TM gives the (010) surface of Sr3As2 (Immm) (11.9 Å film) an EA of 2.79 eV. PET-OMat-S (machine-learned potential) gives monoclinic ordered Cd$_{0.2}$Zn$_{0.8}$S$_{0.4}$Te$_{0.6}$ (#8) (remark: without LO-TO splitting) a highest-frequency Γ mode without LO–TO splitting of 290 1/cm.